Simulation summary

NaLiPo (Pnma) by r2SCAN shifted to the HSE06 gap + SOC => refractive index at long wavelengths 2.53, electronic permittivity 6.38, refractive index at 589 nm 2.81, birefringence at long wavelengths 0.017, birefringence at 589 nm 0.042, onset of direct absorption at 1 per μm 1.42 eV